DFT results

Q: What does DFT (PBEsol) give for CGeSi6Sn4 (space group P1, No. 1)?
A: The near-Fermi-level density of states (DOS, window half-width ≈ 0.4 eV) is 0.111 states/eV per atom.

Task: estimate the HISS result for a (100) slab of Ag3AsS4 (space group Pmn21, No. 31) (film 7.7 angstroms in thickness).
Answer: computed direct band gap 3.208 eV

Task: estimate the HSE12+SOC result for a (010) slab of barium magnesium germanide Ba3MgGe2 (space group Ibam, No. 72) (film 7.7 angstroms in thickness).
Answer: computed energy band gap 0.40 eV

Q: What does DFT (r2SCAN) give for Fe substituting for W in hexagonal WSi2 (space group P6222) (1 in 9)?
A: The energy of substitution is 1.19 eV.